Computed values

We ran TASK on NaNpCO5 in No. 31 and found that its net spin moment is 0.25 μB/atom.

We ran HSE06 on the (100) surface plane of Co4Cu in No. 87 (film 8.2 angstroms in thickness) (remark: doubtful: the cells may be in different spin or electronic states, so their differences needn't come from the stated change) and found that its net spin moment is 1.55 μB/atom.

When Ce2CuO4 in I4/mmm is calculated with r2SCAN, the net spin moment is 0.20 μB/atom.

We ran r2SCAN on IrRhCo2 in No. 119 and found that its net spin moment is 1.06 μB/atom.

We ran HSE12s on the (11-20) surface plane of TaTi2O6 in No. 162 (film 5.0 angstroms in thickness) and found that its net spin moment is 0.11 μB/atom.

We ran HSE06+D3(BJ) on a sheet of TaFeTe2 in No. 156 (3-layer-thick film) (remark: doubtful: the cells may be in different spin or electronic states, so their differences needn't come from the stated change) and found that its net spin moment is 0.26 μB/atom.

When CsK3NiO4 in No. 8 is calculated with HSE06, the net spin moment is 0.22 μB/atom.

When vanadium dioxide (VO2) in No. 63 is calculated with PBEsol, the net spin moment is 0.33 μB/atom.